Calculated properties

At the r2SCAN meta-GGA level, HfCoNiSi3 (R3m) ((0001) in-plane biaxial strain of +1%, no out-of-plane cell relaxation) shows a density of states within about 0.2 eV of the Fermi energy of 0.319 states/eV per atom, an E_strain of 3.411 meV per atom and an average in-plane normal stress (+ tensile, − compressive) of 3.696 GPa.
According to optB88-vdW, PtZn (P4/nmm) has a density of states within about 0.2 eV of the Fermi energy of 0.381 states/eV per atom and an average v_F of 6.876 10⁵ m/s.
At the AM05 level, SrRhSn (P4/nmm) (remark: doubtful: the result may owe much to the strain of another method's geometry) shows a density of states within about 0.2 eV of the Fermi energy of 0.853 states/eV per atom.
At the HSE06 hybrid DFT level, TiNbAl4 (F-43m) shows a density of states within about 0.2 eV of the Fermi energy of 0.370 states/eV per atom.